DFT results

Within optB86b-vdW, 1T-SnS<sub>2</sub> (+2% biaxial strain in the (0001) plane) is found to have a harmonic mean of the directional hole effective masses of 0.412 m₀, an E<sub>strain</sub> of 7.539 meV/atom and a mean in-plane normal stress in the tension-positive convention of 2.616 GPa. B<sub>2</sub>AsSb [No. 160] (-0.75% uniaxial strain along [0001]) was studied in RPBE, where its harmonic mean of the directional hole effective masses equals 0.215 m₀, its E<sub>strain</sub> equals 0.765 meV/atom and its σ<sub>uniaxial</sub> (tensile > 0) equals -1.944 GPa. InYN<sub>2</sub> [No. 166] was studied in DFT (PBE) (remark: doubtful), where its harmonic mean of the directional hole effective masses equals 0.428 m₀. CdTe [No. 36] was studied in DFT (PBE), where its harmonic mean of the directional hole effective masses equals 0.171 m₀. In the lab, CdTe (zincblende, F-43m) shows a hole mass of 0.66 m_e (77 K). Within rSCAN, NaCl is found to have a harmonic mean of the directional hole effective masses of 1.311 m₀. Within DFT (PBE), sphalerite (ZnS) (+2.4% biaxial strain in the (001) plane, other dimensions held) is found to have a harmonic mean of the directional hole effective masses of 0.364 m₀. Measurements on unstrained ZnS (zincblende, F-43m) find a hole mass of 0.59 m_e (300 K). Within GLLB-SC, rocksalt CaSe (+0.75% uniaxial strain along [001]) is found to have a harmonic mean of the directional hole effective masses of 0.478 m₀. Mg<sub>2</sub>CaAs<sub>2</sub> [No. 164] (on the lattice of CaMg2Sb2) was studied in PBEsol+D3(BJ), where its harmonic mean of the directional hole effective masses equals 0.194 m₀. AlAs (-2.4% uniaxial strain along [110]) was studied in DFT (PBEsol), where its harmonic mean of the directional hole effective masses equals 0.240 m₀, its E<sub>strain</sub> equals 4.509 meV/atom and its σ<sub>uniaxial</sub> (tensile > 0) equals -2.644 GPa. Within TASK, wurtzite BeO (at 3 GPa) is found to have a harmonic mean of the directional hole effective masses of 0.833 m₀. ordered Cs<sub>0.5</sub>Rb<sub>0.5</sub>H [No. 123] was studied in r2SCAN meta-GGA, where its harmonic mean of the directional hole effective masses equals 0.782 m₀ and its energy of mixing ΔE<sub>mix</sub> (reference states: CsH and RbH, both in space group Fm-3m) equals 12.98 meV/atom. Within SCAN, 3C-SiC [No. 216] (+3% biaxial strain in the (110) plane) is found to have a harmonic mean of the directional hole effective masses of 0.476 m₀, an E<sub>strain</sub> of 31.34 meV/atom and a mean in-plane normal stress in the tension-positive convention of 15.92 GPa. When unstrained SiC (3C, F-43m) is measured, the hole mass is 0.45 m_e. AlB<sub>2</sub>N<sub>2</sub>P [No. 119] (-3.6% uniaxial strain along [100]) was studied in r2SCAN meta-GGA, where its harmonic mean of the directional hole effective masses equals 0.330 m₀. Within DFT-LDA, hexagonal La<sub>2</sub>O<sub>2</sub>S [No. 164] (at 4 GPa) is found to have a harmonic mean of the directional hole effective masses of 1.498 m₀. calcite-type NaNO<sub>3</sub> (at 5 GPa) was studied in DFT (PBEsol) (remark: doubtful), where its harmonic mean of the directional hole effective masses equals 6.320 m₀. ScLiS<sub>2</sub> [No. 166] (at 4 GPa) was studied in MS2, where its harmonic mean of the directional hole effective masses equals 0.688 m₀. Within GLLB-SC, MgSe [No. 36] is found to have a harmonic mean of the directional hole effective masses of 0.614 m₀. Within r2SCAN meta-GGA, T2-Al<sub>2</sub>MgC<sub>2</sub> [No. 164] (at 4 GPa) is found to have a harmonic mean of the directional hole effective masses of 0.604 m₀. Within DFT (PBEsol), YIn2Cu3O6 [C2/m] (remark: doubtful) is found to have a harmonic mean of the directional hole effective masses of 4.077 m₀. wurtzite CdSe [No. 186] (at 2 GPa) was studied in revPBE, where its harmonic mean of the directional hole effective masses equals 0.215 m₀. When CdSe (P63mc) at ambient pressure is measured, the hole mass is 0.6 m_e. Within DFT-LDA, rocksalt NaBr (-1.5% biaxial strain in the (110) plane) is found to have a harmonic mean of the directional hole effective masses of 0.956 m₀, an E<sub>strain</sub> of 1.794 meV/atom and a mean in-plane normal stress in the tension-positive convention of -0.796 GPa. HfSiC2 [P3m1] (+3% uniaxial strain along [1-100], other dimensions held) was studied in DFT (PBEsol) (remark: doubtful), where its harmonic mean of the directional hole effective masses equals 1.776 m₀. Within DFT (PBEsol), ordered In<sub>0.25</sub>Ga<sub>0.75</sub>P [No. 115] is found to have a harmonic mean of the directional hole effective masses of 0.191 m₀. Zn<sub>2</sub>CaO<sub>3</sub> [No. 139] was studied in AM05 (remark: doubtful), where its harmonic mean of the directional hole effective masses equals 0.959 m₀. Al<sub>2</sub>InP<sub>2</sub>As [No. 119] was studied in DFT (PBEsol), where its harmonic mean of the directional hole effective masses equals 0.245 m₀, its isotropic shear modulus μ (Hill approximation) equals 38.80 GPa, its Hill Young's modulus E<sub>H</sub> equals 99.31 GPa, its C<sub>11</sub> equals 135.7 GPa and its C<sub>12</sub> equals 33.17 GPa. Within DFT (PBE), ordered KBr<sub>0.75</sub>Cl<sub>0.25</sub> [No. 221] is found to have a harmonic mean of the directional hole effective masses of 1.465 m₀ and an energy of mixing ΔE<sub>mix</sub> (reference states: KCl and KBr, both in space group Fm-3m) of 6.509 meV/atom. In<sub>2</sub>MgGeN<sub>4</sub> [No. 82] was studied in vdW-DF-cx, where its harmonic mean of the directional hole effective masses equals 0.304 m₀. Within SCAN, cubic BAs [No. 216] is found to have a harmonic mean of the directional hole effective masses of 0.230 m₀. antifluorite Li2Te [Fm-3m] (-1.2% uniaxial strain along [111]) was studied in DFT-LDA, where its harmonic mean of the directional hole effective masses equals 0.448 m₀. Within DFT-LDA, beta-cristobalite SiO2 [I-42d] is found to have a harmonic mean of the directional hole effective masses of 3.667 m₀. Within PBE+D3(BJ), ordered Ge<sub>0.5</sub>Si<sub>0.5</sub>C [No. 187] is found to have a harmonic mean of the directional hole effective masses of 0.528 m₀, an isotropic shear modulus μ (Hill approximation) of 54.53 GPa, a Hill Young's modulus E<sub>H</sub> of 135.5 GPa, a C<sub>11</sub> of 478.8 GPa and a C<sub>12</sub> of 159.2 GPa. Within DFT (PBE), matlockite-type BaFBr is found to have a harmonic mean of the directional hole effective masses of 1.193 m₀.